{"compound": "perovskite (BaZrO3)_8 containing 6 substitutional Sn at Zr positions", "system": "one quasi-random realization, no residual stress", "method": "LDA", "remark": "not checked against measurements", "total energy minus the combined energy of 0.25 BaZrO3 and 0.75 BaSnO3, each in the perovskite structure [meV per formula unit]": -61.9}